First-principles data

near-interface O vacancy in the nitrided SiO<sub>2</sub>/4H-SiC system on the polar (0001) and (000-1) faces, nitrided SiO<sub>2</sub>/4H-SiC(000-1) interface 2 (C face), 5.4 Å into the a-SiO<sub>2</sub>, site coordinated by 2 Si by HSE (remark: one site in one model; the carrier is trapped on other atoms nearby; its rebonding leaves an atom further out short of a bond) -> closest Si–Si distance across the vacancy at charge +1 4.63 angstrom, maximum Hirshfeld spin moment on a single atom (C), charge state +1 0.61 μB